{"compound": "clean (100) surface of tungsten", "system": "one impact of a neutral 15 eV He atom, incident along the normal, on a line that passes 0.81 Å from W at the top and 1.67 Å from W 1.5 Å below the top, slab at 0 K, at the moment of the greatest force on the projectile", "method": "r2SCAN+rVV10 on r2SCAN geometries", "remark": "not checked against measurements; one trajectory, not a mean", "potential energy relative to the slab at rest and the projectile at infinity [eV]": 9.30}
{"compound": "graphite (0001)", "system": "one impact of a neutral 48 eV Ar atom, incident along the normal, on a line that passes 0.08 Å from C at the top and 1.36 Å from C at the top, slab at 0 K, at the moment of the greatest force on the projectile", "method": "r²SCAN", "remark": "not checked against measurements; one trajectory, not a mean", "potential energy relative to the slab at rest and the projectile at infinity [eV]": 21.97}